First-principles data

SCAN predicts that the (11-20) surface of MgZn4S3Te2 (space group R3m) (8.0 Å film) has an ionization potential of 5.86 eV. PBEsol gives the (10-10) surface of BaO (space group P63/mmc) (15.6 Å film) an ionization potential of 2.82 eV. As measured, BaO (Fm-3m) has an ionisation energy of 5 eV (photoemission threshold).